First-principles data

Q: What does r2SCAN meta-GGA give for the polar Pca2₁ phase of HfO₂ with 6.25 cat.% Er and compensating vacancies on 1.56% of O sites (stress-free, one SQS (Hf₃₀Er₂O₆₃), homogeneous switching, polar layers become spacers and spacers become polar) (remark: not checked against measurements; another path to the same state is lower)?
A: The switching barrier is 70.4 meV per formula unit.